Calculated properties

At the r²SCAN+rVV10 level, MgAu₄Bi₅ intermetallic (space group C2/m) shows a plasma frequency of 3.71 eV, a rms Fermi velocity of 6.70 ×10⁵ m/s, a resistivity times mean free path of 25.7 ×10⁻¹⁶ Ω m², a lowest plasma frequency of 2.97 eV, a highest plasma frequency of 4.33 eV and a resistivity times mean free path along best axis of 20.2 ×10⁻¹⁶ Ω m².
According to r2SCAN, RuAu5Zn6 (space group Cmmm) has a plasma frequency of 5.33 eV, a rms Fermi velocity of 6.88 ×10⁵ m/s, a resistivity times mean free path of 13.4 ×10⁻¹⁶ Ω m², a lowest plasma frequency of 4.26 eV, a highest plasma frequency of 6.42 eV and a resistivity times mean free path along best axis of 9.88 ×10⁻¹⁶ Ω m².
At the r2SCAN level, HfZrIr4Zn2 (space group P4/mmm) shows a plasma frequency of 2.23 eV, a rms Fermi velocity of 6.48 ×10⁵ m/s, a resistivity times mean free path of 68.5 ×10⁻¹⁶ Ω m², a lowest plasma frequency of 2.21 eV, a highest plasma frequency of 2.28 eV and a resistivity times mean free path along best axis of 65.3 ×10⁻¹⁶ Ω m².
At the r2SCAN level, YFeB₂ (yttrium iron boride) (space group Pnma) shows a plasma frequency of 1.06 eV, a rms Fermi velocity of 1.41 ×10⁵ m/s, a resistivity times mean free path of 71.1 ×10⁻¹⁶ Ω m², a lowest plasma frequency of 0.88 eV, a highest plasma frequency of 1.20 eV and a resistivity times mean free path along best axis of 52.9 ×10⁻¹⁶ Ω m².